{"formula": "Sn3S5Se", "sg": "#156", "case": "V(S)^0 defect (site 2 of 5), vs. pure elements, 36 atoms/cell", "xc": "PET-OMat-S+D3(BJ) (machine-learned potential)", "defect formation energy [eV]": 1.86}
{"formula": "ordered AuCl0.5Br0.5", "sg": "#109", "case": "Cl(Br)^0 defect, (001) biaxial strain ε = -2.4%, 32-atom cell, relative to the pure elements", "xc": "PBEsol+D3(BJ)", "remark": "doubtful: it includes the strain energy of another functional's geometry", "defect formation energy [eV]": 0.06}
{"formula": "GaAlO3", "sg": "#8", "case": "O(i)^0 defect, vs. pure elements, 30 atoms/cell", "xc": "GGA-PBEsol", "defect formation energy [eV]": 1.90}
{"formula": "GeSi2N4", "sg": "#9", "case": "V(N)^0 defect (site 4 of 4), vs. pure elements, 28 atoms/cell", "xc": "SevenNet-l3i5 (machine-learned potential)", "defect formation energy [eV]": 5.15}
{"formula": "Ba2TiNbO6", "sg": "P4/mmm", "case": "neutral Ba vacancy, 30-atom cell, from the pure elements", "xc": "GGA-PBEsol", "defect formation energy [eV]": 4.08}
{"formula": "Al2AsSb", "sg": "P-4m2", "case": "neutral Sb-on-As antisite, 32-atom cell, from the pure elements", "xc": "PBE+D3(BJ)", "remark": "doubtful: it includes the strain energy of another functional's geometry", "defect formation energy [eV]": 0.56}
{"formula": "Cu2As", "sg": "#129", "case": "V(As)^0 defect, 24-atom simulation cell, Cu-rich chemical potentials", "xc": "r2SCAN+rVV10", "remark": "doubtful: it includes the strain energy of another functional's geometry", "defect formation energy [eV]": 1.49}
{"formula": "Sn2GeSiO8", "sg": "#5", "case": "Li(i)^0 defect, vs. pure elements, 24 atoms/cell", "xc": "GGA-PBE", "remark": "doubtful: it includes the strain energy of another functional's geometry", "defect formation energy [eV]": 0.00}
{"formula": "ordered Ga0.5Al0.5P", "sg": "#8", "case": "V(Al)^0 defect (site 3 of 3), vs. pure elements, 36 atoms/cell", "xc": "r²SCAN", "defect formation energy [eV]": 5.37}
{"formula": "ZrNbCN", "sg": "#160", "case": "V(Zr)^0 defect, vs. pure elements, 28 atoms/cell", "xc": "r²SCAN", "defect formation energy [eV]": 4.00}
{"formula": "CdHfO3", "sg": "R32", "case": "neutral Hf-on-Cd antisite, 30-atom cell, from the pure elements", "xc": "SevenNet-l3i5 (machine-learned potential)", "defect formation energy [eV]": -3.53}
{"formula": "Si3As4", "sg": "#215", "case": "V(Si)^0 defect, 28-atom simulation cell, Si-rich chemical potentials", "xc": "PBE+D3(BJ)", "remark": "doubtful: it includes the strain energy of another functional's geometry", "defect formation energy [eV]": 0.99}
{"formula": "CuPt-ordered Ga2PAs", "sg": "R3m", "case": "neutral Ga-on-P antisite, 28-atom cell, from the pure elements", "xc": "SCAN", "remark": "doubtful: it includes the strain energy of another functional's geometry", "defect formation energy [eV]": 2.64}
{"formula": "GaAl2P3", "sg": "#21", "case": "V(Ga)^0 defect, vs. pure elements, 24 atoms/cell", "xc": "GGA-PBE", "remark": "doubtful: it includes the strain energy of another functional's geometry", "defect formation energy [eV]": 4.23}
{"formula": "MgCdZn4O6", "sg": "Cm", "case": "neutral Zn vacancy (site 3 of 4), 36-atom cell, from the pure elements", "xc": "r²SCAN", "remark": "doubtful: it includes the strain energy of another functional's geometry", "defect formation energy [eV]": 6.14}
{"formula": "ordered Hf0.5Ti0.5B", "sg": "#11", "case": "B(i)^0 defect, vs. pure elements, 32 atoms/cell", "xc": "SevenNet-l3i5 (machine-learned potential)", "defect formation energy [eV]": 0.60}
{"formula": "ordered WSe0.5Te1.5", "sg": "#156", "case": "Te(Se)^0 defect, vs. pure elements, 24 atoms/cell", "xc": "GGA-PBE", "remark": "doubtful: it includes the strain energy of another functional's geometry", "defect formation energy [eV]": 0.68}
{"formula": "Ti3CN2", "sg": "#164", "case": "V(Ti)^0 defect (next to 3 C and 3 N), vs. pure elements, 24 atoms/cell", "xc": "MACE-MPA-0 (machine-learned potential)", "defect formation energy [eV]": 5.34}
{"formula": "rock-salt TiN", "case": "V(Ti)^0 defect, 32-atom simulation cell, Ti-rich chemical potentials", "xc": "GGA-PBEsol", "defect formation energy [eV]": 3.94}
{"formula": "RuCo3Si4", "sg": "R3", "case": "neutral Ru vacancy, 32-atom cell, from the pure elements", "xc": "GGA-PBEsol", "defect formation energy [eV]": 1.46}
{"formula": "ordered Ge0.25Si0.75O2", "sg": "#71", "case": "Ge(Si)^0 defect (site 2 of 2), vs. pure elements, 48 atoms/cell", "xc": "GGA-PBEsol", "defect formation energy [eV]": 3.25}
{"formula": "NbSiC2", "sg": "P63mc", "case": "neutral C-on-Si antisite, 32-atom cell, from the pure elements", "xc": "TPSS", "remark": "doubtful: it includes the strain energy of another functional's geometry", "defect formation energy [eV]": 4.05}
{"formula": "Ti3CoNi4Si4", "sg": "Pm", "case": "neutral Ni vacancy (site 4 of 4), 24-atom cell, from the pure elements", "xc": "LDA", "remark": "doubtful: it includes the strain energy of another functional's geometry", "defect formation energy [eV]": 2.59}
{"formula": "PdCo3Si8", "sg": "#65", "case": "V(Si)^0 defect (next to 4 Co and 6 Si), vs. pure elements, 24 atoms/cell", "xc": "PW91", "remark": "doubtful: it includes the strain energy of another functional's geometry", "defect formation energy [eV]": 2.05}